Calculated properties

| Formula | System | Theory | Remark | Result |
|---|---|---|---|---|
| pseudomorphic Al0.25Ga0.75N on GaN(0001) | Ga atom (bonded to 3 N at 1.87 Å; 2.4 Å from the defect's centre; 4.3 Å into the Al0.25Ga0.75N from the interface at the Ga face (0001) of GaN) at an N vacancy (charge +3; 3.5 Å into the Al0.25Ga0.75N from the interface at the Ga face (0001) of GaN) in a stack | HSE06 ΔSCF | atoms' shifts narrowly missed their lab check; one small model of the interface; the alloy is an ordered stand-in; includes this model's interface dipole | Ga 2p binding energy shift referenced to the average in the interior of defect-free GaN 2.03 eV |
| a-GaZnO (Ga:Zn = 1:1) | Ga atom (with a share of the trapped electrons; neighbours O at 1.89, 1.90 and 1.97 Å; nearest metal Zn at 2.56 Å; 1.52 Å from the defect) at an O vacancy (charge 0; the missing O was bonded to 1 Ga and 2 Zn; nearest metals Ga at 1.5 Å, Zn at 1.8 Å, Zn at 2.1 Å, Ga at 2.8 Å and Ga at 3.3 Å) | r²SCAN ΔSCF | not checked against measurements; a learned potential made the glass | Ga 2p core-level binding energy shift relative to the Ga average in the defect-free film -0.29 eV |